According to r2SCAN+rVV10, C10H11BrO2 (space group #4) has a hole mass 2° off the c-axis of 1.2 mₑ, an effective mass of holes at 2° to the bc-plane normal of 3.5 mₑ and a hole effective mass along the b axis of 5.9 mₑ.